When a (001)-oriented surface of Pd2YbGe2 (space group I4/mmm, No. 139) (top layer a half-occupied layer of Yb, then Ge) is calculated with r²SCAN, the WF is 2.59 eV.

We ran r²SCAN on a (110)-oriented surface of Mg12Ba (space group I4/mmm, No. 139) (top layer 2 Mg, then 2 Mg and 2 Mg) and found that its WF is 3.53 eV.